Calculations on Rh₄Zn₃Ge (Im3̄m) with r2SCAN (remark: the crystal is unstable) yield an energy to release solid Zn of 0.98 eV per Zn atom. With r2SCAN, we obtain for RhPt₃Zn₄ (P4/mmm) (remark: the crystal is unstable) an energy to release solid Zn of 0.94 eV per Zn atom. With r2SCAN, we obtain for Rh₄Zn₃Sn (R3̄m) an energy to release solid Zn of 0.93 eV per Zn atom and a first-step mass loss due to Zn release of 9.0 %. Calculations on ZnSiP2 (P-4m2) with r2SCAN (remark: the crystal is unstable) yield an energy to release solid Zn of 0.95 eV per Zn atom.